Calculated properties

| formula | space group | system | method | remark | result |
|---|---|---|---|---|---|
| PdCu8 | I4/mmm, tetragonal | -1.2% [001] uniaxial strain | LDA | doubtful: the k-mesh, or the interpolation on it, may be too coarse | density of electronic states g(E) within roughly 0.2 eV on either side of the Fermi level 0.296 states/eV per atom |
| Al2SbBi | R-3m, rhombohedral | - | optB88-vdW | - | density of electronic states g(E) within roughly 0.2 eV on either side of the Fermi level 0.535 states/eV per atom; mean Fermi velocity ⟨vF⟩ 8.022 10⁵ m/s |
| rock salt TaC | - | (111) plane strained biaxially by -2.4% | AM05 | - | density of electronic states g(E) within roughly 0.2 eV on either side of the Fermi level 0.300 states/eV per atom; mean Fermi velocity ⟨vF⟩ 9.794 10⁵ m/s |
| TiMoPt4Ag2 | P-4m2, tetragonal | in the TiMoCo4Ag2 lattice | r²SCAN | - | density of electronic states g(E) within roughly 0.2 eV on either side of the Fermi level 1.015 states/eV per atom |
| Y5SiS4 | I4/m, tetragonal | - | r²SCAN | - | density of electronic states g(E) within roughly 0.2 eV on either side of the Fermi level 0.367 states/eV per atom |
| Ta3Os | Pm-3n | +1.5% uniaxial strain along [110] | mBEEF | - | density of electronic states g(E) within roughly 0.2 eV on either side of the Fermi level 0.564 states/eV per atom; strain energy Es 2.907 meV per atom; uniaxial stress (tension positive) 3.846 GPa |
| Bi2O2Te | I4/mmm, tetragonal | (100) plane strained biaxially by +2.4% | SCAN+rVV10 | - | density of electronic states g(E) within roughly 0.2 eV on either side of the Fermi level 0.057 states/eV per atom; strain energy Es 8.295 meV per atom; direction-averaged in-plane stress σip (positive for tension) 2.880 GPa |
| CoPdAu2Sn4 | C2/m, monoclinic | - | PBEsol | - | density of electronic states g(E) within roughly 0.2 eV on either side of the Fermi level 0.513 states/eV per atom |
| Pt3Ni2 | P-1, triclinic | ferromagnetic | HSE06 | - | density of electronic states g(E) within roughly 0.2 eV on either side of the Fermi level 0.341 states/eV per atom; spin polarization near the Fermi level -16.85 %; largest atomic spin magnetic moment 1.333 μB |
| ordered Hg0.6Cd0.4Te | R-3m, rhombohedral | - | LDA | doubtful | density of electronic states g(E) within roughly 0.2 eV on either side of the Fermi level 0.500 states/eV per atom |
| Y2Pt4MgGa | P-3m1, trigonal | - | OFR2 | - | density of electronic states g(E) within roughly 0.2 eV on either side of the Fermi level 0.425 states/eV per atom |
| YRu3AlSn | P-6m2, hexagonal | - | vdW-DF-C09 | doubtful | density of electronic states g(E) within roughly 0.2 eV on either side of the Fermi level 1.248 states/eV per atom |